When the (11-20) surface of Ti2Ru4PtAl3 (R3m) (6.4 Å film) is calculated with DFT-HSE06, the vacuum work function is 4.56 eV.

We ran DFT-r2SCAN on a neutral P vacancy (site 5 of 7) in In2Ga4BP7 (Cm) (28-atom cell) and found that its mean outward NN displacement Δr around the defect is 0.029 Å and its greatest distance moved by any host atom is 0.653 Å.